According to r²SCAN on HSE06 geometries, Zn on Al's site next to a vacancy of Al in alpha-Al2O3 (space group R-3c) (charge -1, spin 3/2, about C1 symmetry, nucleus: O with 2 Al at 1.85 to 1.91 Å and 1 Zn at 2.14 Å, 3.12 Å from the atom with the most spin) (remark: the ground state is unsure) has a ¹⁷O quadrupole coupling constant of -11.8 MHz and a spin density integrated over the atom's Voronoi cell of 0.682 electrons.